r2SCAN meta-GGA gives Zr2Se2S [Immm, No. 71] a reflectance at 450 nm of 25 %, a reflectance at 550 nm of 29 %, a reflectance at 633 nm of 27 % and a reflectance at 650 nm of 29 %.
r2SCAN meta-GGA gives Sn2Pd4Sr [P4_2/mnm, No. 136] a modulus of the palladium nuclear quadrupole coupling e²Qq/h of 50.6 MHz, a Pd NQR frequency ν_NQR (highest line) of 15.1 MHz, an EFG Vzz (Sn) of 8.05 ×10²¹ V/m² and a Sn-site field-gradient asymmetry parameter of 0.06.
r2SCAN meta-GGA gives skutterudite Fe4CaP12 a DOS at the Fermi level of 0.43 per eV per atom.
r2SCAN meta-GGA predicts that In3Zr4Hf4 [Immm, No. 71] has a ħω_p of 2.79 eV, an rms electron group velocity at EF of 3.37 ×10⁵ m/s, a product of electrical resistivity ρ and carrier mean free path λ of 24.2 ×10⁻¹⁶ Ω m², an ωp,min of 1.30 eV, a largest principal plasma frequency of 4.13 eV and a product of resistivity and electron mean free path along the most favourable axis of 13.0 ×10⁻¹⁶ Ω m².
r2SCAN+U+rVV10 gives Ga2MnBr6 [C2/c, No. 15] a maximum spin moment within an atomic sphere of 4.48 μB.
r2SCAN+U gives NiGaCrO4 [P4122] a me* of 1.10 m0.
r2SCAN meta-GGA predicts that CoTiLa [P4/nmm, No. 129] has an atomic volume of 20 Å³/atom.
r2SCAN meta-GGA gives ZnPd4Ti4 [I4/mmm, No. 139] an atomic volume of 15 Å³/atom.
r2SCAN meta-GGA predicts that YMnSi [P4/nmm] has a bulk modulus B of 86 GPa.
r2SCAN+U+rVV10 gives WCs3Cl8 [Cmc2_1, No. 36] an EFG Vzz (W) of 28.1 ×10²¹ V/m² and a W-site field-gradient asymmetry parameter of 0.12.
r2SCAN meta-GGA predicts that NiCa3Ge3 [C2/m, No. 12] has an atomic volume of 22 Å³/atom.
r2SCAN meta-GGA gives AgBa2F8 [Immm, No. 71] an effective mass of electrons along the crystallographic b axis of 1.7 m0.
r2SCAN meta-GGA gives GdTbCu2O4 [P-3m1] (remark: 4f levels left out) a calculated lowest direct bandgap of 2.98 eV.
r2SCAN meta-GGA gives Mg2RuB6 [Pbam] an atomic volume of 9 Å³/atom.
r2SCAN meta-GGA predicts that Ca2IrCu [Amm2] has a ρλ figure of merit along the worst transport axis of 63.8 ×10⁻¹⁶ Ω m².
r2SCAN meta-GGA predicts that Sr2AgZn [Amm2] has a strontium 4d density of states at the Fermi energy per eV per strontium atom of 0.75, a silver 4d density of states at the Fermi energy per eV per silver atom of 0.027 and a zinc 3d density of states at the Fermi energy per eV per zinc atom of 0.005.